r2SCAN meta-GGA gives a Si vacancy with added H near the interface of SiO2 on Si0.75Ge0.25(001) strained to Si (3.5 Å from interface 1 on the Si0.75Ge0.25 side) (remark: one site in one model; one charge is only metastable; the defect moves or rebonds away from this site; the same calculation in HSE06 missed its lab check) a transition level above valence band of Si0.75Ge0.25 (+1/0) of -0.38 eV.